DFT results

[a learned potential, in random cells that it relaxed and DFT didn't] Li2Mg2W2O9 [P3c1], pair: Li Mg: MLIP ordering energy (MLIP-relaxed cells, no DFT relaxation) = 4 meV atom⁻¹
[a learned potential, in random cells that it relaxed and DFT didn't] CaAgTlIn [Pmma], pair: In Tl: MLIP ordering energy (MLIP-relaxed cells, no DFT relaxation) = 0.0 meV atom⁻¹